Crystal, Symmetry, Functional, Result
Ge3 Sr5, I4/mcm, r²SCAN, minimum Ge–Ge interatomic distance 2.61 Å; minimum Sr–Ge interatomic distance 3.25 Å
NiIr3, Pmmm, r²SCAN, avg. Bader charge (Ni) 0.32 e; avg. Bader charge (Ir) -0.11 e
Pd(BF4)2, C2/m, r2SCAN+rVV10, band-gap shift per unit pressure -23.8 meV/GPa; computed derivative of the band gap with respect to ln V 0.37 eV; computed rate of change of the minimum vertical gap with the natural logarithm of volume 0.09 eV; logarithmic derivative of the magnetic moment with respect to volume 0.03; K 15.4 GPa
Au1 Ga3 Nb12, Pmmm, r²SCAN, avg. Bader charge (Nb) 0.37 e; avg. Bader charge (Au) -1.77 e; avg. Bader charge (Ga) -0.89 e
As1 O4 Pt1, I4_1md, r²SCAN, Pt-5d N(E_F) per eV per Pt atom 0.59; As-4s N(E_F) per eV per As atom 0.18; As-4p N(E_F) per eV per As atom 0.060; O-2p N(E_F) per eV per O atom 0.12
Ag2 In1 Se4 Tl1, I-4, r2SCAN+rVV10, interband part of Im ε(ω) at a photon energy of 0.5 eV 3.6; interband part of Im ε(ω) at a photon energy of 0.75 eV 3.6; interband part of Im ε(ω) at a photon energy of 1 eV 3.8; interband part of Im ε(ω) at a photon energy of 1.25 eV 4.7; interband part of Im ε(ω) at a photon energy of 1.5 eV 8.1; interband part of Im ε(ω) at a photon energy of 2 eV 5.7
Ga3 Pt4 Ta1 Y2, P-4m2, r²SCAN, logarithmic derivative of the magnetic moment with respect to volume 5.41; K 149 GPa
C18H14N8, P2_1/c, r2SCAN+rVV10, "n(C 2p) per atom summed over filled states 2.5; carbon 2p band centre (filled states only, valence band top at zero) -6.01 eV; n(H 1s) per atom summed over filled states 0.5; hydrogen 1s band centre (filled states only, valence band top at zero) -7.79 eV; n(N 2p) per atom summed over filled states 3.7; nitrogen 2p band centre (filled states only, valence band top at zero) -5.65 eV"